| Formula | Space group | Case | Theory | Remark | Result |
|---|---|---|---|---|---|
| zinc-blende Si0.5Ge0.5 | F-43m | complex of a P substitutional on Si and a P substitutional on Ge, an ordered alloy, charge +1, spin 1/2, about C3v symmetry, nucleus: Si with 4 Ge at 2.40 Å, 7.95 Å from the atom with the most spin, mean of 3 alike | r2SCAN on HSE06 geometries | the isotropic part lacks core polarization | A_iso(²⁹Si) -20.7 MHz; A_dip(²⁹Si) (A∥ = A_iso + 2A_dip) -1.47 MHz |
| β-Si3N4 | - | complex of a N vacancy defect and a Hf substitutional on Si, 3-fold Si-coordinated N site, mean distance 1.73 Å, total magnetic moment 1 μB for q = 0 and 0 μB for q = -1 | HISS | such values missed their lab check | 0 K emission peak width (FWHM) for capture of a CBM electron by the 0 charge state 0.54 eV; luminescence band width at 0 K for capture of a hole by the defect with charge -1 0.54 eV |
| clean Ru(0001) surface | - | Cl atom (bonded to Nb, and to 2 Ru of the surface; one of 2 alike) of intact adsorbed NbCl5, at a coverage of 0.99/nm² | PBEsol ΔSCF on r2SCAN+rVV10 geometries | not checked against measurements | ΔE_B(Cl 2p3/2) + Φ(adsorbate-free surface), relative to the average over 5 Cl bonded to Nb in gaseous NbCl5 -1.72 eV |
| LaCl3 bulk | P63/m | etch reaction LaCl3(s) + 3 C2H6(g) → La(C2H5)3(g) + 3 HCl(g) | rev-vdW-DF2//r2SCAN+rVV10 | only r2SCAN+rVV10 has a lab check's verdict | overall energy of reaction per atom etched 11.11 eV |
| Ge(100)-(2×1), with one H on each dimer atom | - | etch step (*Ge)2(*GeH)GeCl + HCl(g) → (*Ge)(*GeH)GeCl2 + *GeH (HCl breaking the Ge-Ge back bond), 1.28 nm² cell | HSE06-D3(BJ)//r2SCAN+rVV10 | not checked against measurements | reactant adsorption energy (negative if bound) -0.33 eV; E(product) − E(separated reactants) 0.20 eV |
| N on O's site in amorphous Ga-Zn oxide (Ga:Zn = 1:2) | - | at an O site originally bonded to Ga at 1.77 Å, Zn at 1.90 Å, Zn at 1.96 Å, Fermi level at the conduction band minimum, against ½N2 and ½O2 | HSE06 | a learned potential made the glass; not checked against measurements, and a related check on crystals missed; one site in one model | formation energy of the defect in the +1 charge state 5.50 eV; formation energy of the defect in the -1 charge state 3.80 eV |
| the aqueous cleavage of the Ti-O bond of Ti(OH)3-OTi(OH)3 (a cluster model of TiO2) by HF with H3O⁺ | - | 3 further explicit waters, etchant at 1 mol/L, its parts already together, a path on which the metal first binds the new group | LC-ωPBE-D3(BJ)/SMD//B3LYP-D4 | this method missed its lab check; includes the metal's uptake of water; the metal may hold too few waters; forms with a further bridge, which can be much lower, were left out | Gibbs free energy of the reactant complex relative to the separated reactants at 25 °C -35.0 kJ mol⁻¹; ΔG‡(TS1) vs. separated reactants (Ti–F formation + H transfer, 25 °C) -21.7 kJ mol⁻¹; relative Gibbs energy ΔG of the intermediate (bond uncleaved, incoming non-water group bound to the metal, 25 °C, separated reactants as zero) -76.2 kJ mol⁻¹; product-complex free energy at 25 °C, referenced to the free reactants -38.5 kJ mol⁻¹ |
| α-cristobalite SiO2(101) with 4.9 single silanols per nm² | - | C atom (in C12H29O4Zr; bonded to 3 H and C; one of 8 alike) of reacted Zr(OiPr)4 (turned into C12H29O4Zr (with H from the slab, on O)), coverage 0.61 per nm² | r2SCAN ΔSCF on r2SCAN+rVV10 geometries | not checked against measurements; other products may be lower | core-level C 1s binding-energy shift (relative to C bonded to 3 H and C in gaseous Zr(OiPr)4) -0.36 eV; initial-state part of the C 1s shift (relative to C bonded to 3 H and C in gaseous Zr(OiPr)4) 0.15 eV; final-state (screening) part of the C 1s shift (relative to C bonded to 3 H and C in gaseous Zr(OiPr)4) -0.51 eV |
| gas-phase conversion of CuCl to Cu(CH3CH2O) via protonolysis by CH3CH2OH with release of HCl | - | - | collision-limit rate theory on ωB97M-V//ωB97X-D3(BJ) | this method missed its lab check on rates; no saddle was found, and the real rate may be far lower; the pair may be trapped as a complex | upper bound on log10(k_∞/cm³ molecule⁻¹ s⁻¹) at 100 °C -27.1; upper bound on log10(k_∞/cm³ molecule⁻¹ s⁻¹) at 200 °C -23.3; upper bound on log10(k_∞/cm³ molecule⁻¹ s⁻¹) at 300 °C -20.9; upper bound on log10(k_∞/cm³ molecule⁻¹ s⁻¹) at 400 °C -19.1 |
| SiH2Cl adsorbed on Si-terminated IrSi(011) (axes b < a < c) precovered with 19.1 Ir per nm² | - | 1.57 nm² cell | rev-vdW-DF2 | an adsorbed state may be short-lived | q_Bader(ads) 0.50 e; work function change upon adsorption, ΔΦ -0.02 eV; maximum harmonic vibrational wavenumber of the adsorbate 2140 1/cm |
| amorphous InGaZnO_x (In/Ga/Zn molar ratio 4/1/1) | - | Ga atom (with a share of the trapped electrons; neighbours O at 1.85, 1.86 and 1.94 Å; nearest metal In at 2.70 Å; 1.84 Å from the defect) at an O vacancy holding one H (charge -1; as H on metal; the missing O was bonded to 2 In, 1 Ga and 1 Zn; nearest metals In at 1.7 Å, Ga at 1.8 Å, Zn at 2.3 Å, In at 2.5 Å and Zn at 3.8 Å) | HSE06 on r2SCAN geometries | such values missed their lab check; a learned potential made the glass; metals trap two of the electrons, and in HSE06 such forms are almost never as stable as charge +1 | gallium-71 quadrupolar coupling C_Q 18.7 MHz; EFG tensor asymmetry 0.38 |
| gaseous SnH(CF3) | - | name: hydrido(trifluoromethyl)tin | G0W0@ωB97X-D3(BJ)//ωB97X-D3(BJ) | - | negative of the energy of occupied level 1 relative to vacuum, counted from the highest, degenerate levels grouped 9.6 eV |
| Si dangling bond with two Si and one O back bonds near the Si(001)/HfO2 interface | - | 0.4 Å into the Si from interface 1, the upper (001) face of Si against HfO2, total charge 0, reaction: Si-H → H in one of that atom's back bonds | HSE06 | one path at one site in one model; this method missed its lab check | forward energy barrier 1.94 eV; reverse activation energy 0.07 eV; reaction energy, ΔE 1.87 eV |
| monoclinic Ga2O3 | - | complex of a Ga vacancy defect and a S substitutional on O, mean bond lengths 1.84 Å to the 4 O neighbours of the Ga site and 1.91 Å to the 3 Ga neighbours of the O site, net magnetization 1 μB at charge -2 and 0 μB at charge -3 | HISS | one charge is never the lowest (negative U); such values missed their lab check | vertical luminescence energy for conduction-band electron capture, initial defect charge -2 0.70 eV; vertical absorption energy for exciting an electron from the defect at charge -3 to the conduction band 2.81 eV |
| Rh atom dissolved interstitially in amorphous Sc2O3 | - | charge state +1, averaged over cells | r2SCAN | a learned potential made the glass | Bader charge of Rh at the start of migration 0.44 e; net magnetic moment (spin) before the hop 0.0 Bohr magnetons; Rh nearest-neighbor distance before migration 2.02 Å; host strain energy at the start of the migration path 1.32 eV |
| La-doped tetragonal (P42/nmc) ZrO2 with La on 6.25% of cation sites and compensating vacancies on 1.56% of O sites | - | lattice-matched to the polar phase's (001) plane under -3% biaxial strain, own minimum-energy orientation, cation disorder from a single Zr30La2O63 SQS | PBEsol | the same calculation in r2SCAN+rVV10 missed its lab check | film energy relative to the polar orthorhombic phase (Pca2_1) film -26.1 meV per formula unit |
| amorphous Ga-Zn mixed oxide with a molar Ga-to-Zn ratio of 2:1 | - | O atom (bonded to 3 Ga and 1 Zn; to 2 Ga and 1 Zn without the defect; 3.80 Å from the defect) at an O vacancy holding two H (charge 0; as two H on metals; the missing O was bonded to 2 Ga and 1 Zn; nearest metals Ga at 2.0 Å, Zn at 2.0 Å, Ga at 2.3 Å, Ga at 3.2 Å and Ga at 3.2 Å) | HSE06 on r2SCAN geometries | such values missed their lab check; a learned potential made the glass | ¹⁷O quadrupole coupling constant (C_Q) 2.14 MHz |
| amorphous In-Zn mixed oxide with a molar In-to-Zn ratio of 1:5 | - | O atom (bonded to 4 Zn; 3.29 Å from the defect) at an O vacancy (charge 0; the missing O was bonded to 1 In and 3 Zn; nearest metals In at 2.1 Å, Zn at 2.2 Å, Zn at 2.5 Å, Zn at 2.7 Å and Zn at 3.1 Å) | HSE06 on r2SCAN geometries | such values missed their lab check; a learned potential made the glass; it may ionize in a larger cell | ¹⁷O quadrupole coupling constant (C_Q) 2.45 MHz |
| ScAl | Pm-3m | free-standing 1 nm diameter [111] nanowire, 24 atoms per repeat, as Al12Sc12 | PBEsol on rescaled r2SCAN geometries | partly reconstructed from the ideal cut | maximum magnetic moment per atomic site 0.24 Bohr magnetons; lowest site magnetic moment (largest moment taken as positive) -0.05 Bohr magnetons; net total of the atom-resolved magnetic moments (24-atom cell) 0.82 Bohr magnetons |
| AlAs | F-43m | recoiling As atom, bonded to 4 Al, 144-atom cell at 0 K, kicked along [0.32 -0.48 1], 26° from pointing at a bonded neighbour, on a line that passes 1.1 Å from the Al atom 2.2 Å ahead, one trajectory after a recoil of 18.8 eV | PBEsol on r2SCAN geometries | not checked against measurements | trajectory maximum of E_pot − E_pot(perfect crystal) 13.26 eV |
| polar orthorhombic (Pca21) ZrO2 with Sc on 3.12% of the cation sites and Cl on 1.56% of the anion sites | - | stress-free, one quasi-random Zr31ScO63Cl cell | r2SCAN+rVV10 | - | mean polar shift of the anions from ideal fluorite positions 0.296 Å |
| initially clean Rh(100) after adsorption of 7.0 Cl atoms per nm² | - | reaction HCl(g) → Cl(surface) + 1/2 H2(g), 1.15 nm² slab cell | r2SCAN+rVV10 | this method missed its lab check; its electronic state is in doubt; r2SCAN+rVV10's magnetism here may be an artefact | mean energy change of the reaction on going from zero to this coverage -1.51 eV |
| diamond (C) | - | Li substitutional, charge +1, spin 1, about C3v symmetry, nucleus: C with 3 C at 1.47 to 1.52 Å and 1 Li at 1.73 Å, with the most spin, mean of 3 alike | r2SCAN on HSE06 geometries | may be spin-contaminated | N↑ − N↓ in the atom's Voronoi cell 0.490 electrons |
| alpha-GaN | - | complex of a Ga vacancy defect and an Al substitutional on Ga, N↑ − N↓ equivalent to 1 μB at q = -2 and 0 μB at q = -3 | r2SCAN | this method missed its lab check | (2-/3-) level relative to the valence band maximum 1.72 eV; (2-/3-) level's depth below the conduction band minimum 0.64 eV |
| SiH3F adsorbed at the Si-terminated ZrSi2(021) surface, indexed with c < a < b | - | - | optB88-vdW//rev-vdW-DF2 | the same calculation in rev-vdW-DF2 missed its lab check | energy of adsorption (negative = exothermic) -0.49 eV; reaction energy to form it from the gases HF, SiH4 and H2 -1.66 eV |
| N diffusion toward the bulk at the (111) face of Ni in its ferromagnetic state | - | weakest-bound atom of a 4.2 atoms/nm² N adlayer (2 per supercell), from its preferred adsorption site to its preferred subsurface site in the top 2.15 Å, others still adsorbed | r2SCAN+rVV10 + harmonic transition-state theory on rescaled rev-vdW-DF2 geometries and vibrations | not checked against measurements; the saddle leads to a state with another adatom moved | log₁₀[k(200 °C)/s⁻¹] 1.5; log₁₀[k(300 °C)/s⁻¹] 3.6; log₁₀[k(400 °C)/s⁻¹] 5.0 |
| amorphous InGaZnO_x (In/Ga/Zn molar ratio 1/1/2) | - | Ga atom (bonded to 4 O; 3.34 Å from the defect) (the higher in coupling of 2 such) at an O vacancy (charge +2; the missing O was bonded to 2 In and 1 Ga; nearest metals In at 2.3 Å, In at 2.3 Å, Ga at 3.2 Å, Ga at 3.3 Å and Ga at 3.3 Å) | LAK on r2SCAN geometries | such values missed their lab check; a learned potential made the glass; includes a lasting rearrangement of the glass | gallium-71 quadrupolar coupling C_Q 12.9 MHz |
| single layer of NbOI2-type HfOI2 | - | paraelectric phase, on the ferroelectric lattice | r2SCAN | not checked against measurements; it has no polar well | relative energy vs. the polar state 0.0 meV per 8-atom cell |
| rock salt Al0.75Sc0.25N with As on 4.17% of the anion sites | - | stress-free, one quasi-random Al36Sc12N46As2 cell | r2SCAN+rVV10 | - | Bader charge of Al (average) 2.51 e; Bader charge of Sc (average) 1.90 e; Bader charge of N (average) -2.36 e; Bader charge of As (average) -2.29 e |
| Tm-substituted Pbca ZrO2 (antipolar orthorhombic), Tm/(all cations) = 12.5%, compensating O vacancy site fraction = 3.12% | - | no applied stress, one SQS realization with cell contents Zr28Tm4O62 | HSE06 on r2SCAN+rVV10 geometries | not checked against measurements | energy referenced to the polar Pca21 structure -7.0 meV per formula unit |
| clean (001) surface of monoclinic ZrO2 | - | ordered monolayer of the phosphonic acid C8H19O3P (R-PO(OH)2 → RPO3H* + H*, R = octyl, H* on a surface anion), 3.73 molecules per square nanometre, with 1 in the computational cell | r2SCAN+rVV10 on rev-vdW-DF2 geometries | this kind of calculation missed its lab check; such changes were mostly too negative; the surface may rebuild to a lower form | vacuum level shift ΔE_vac on coating, excluding band bending -1.14 eV |
| Ru atom dissolved interstitially in amorphous As2Se3 | - | in charge state +3, E_F = (E_VBM + E_CBM)/2, averaged over the most favourable site per cell | r2SCAN | not checked against measurements; a learned potential made the glass; charge or spin leaves the guest in some cells; the guest binds to a flaw of the glass in some cells | solution energy referenced to bulk Ru 1.84 eV; solution energy relative to an isolated Ru atom -4.44 eV |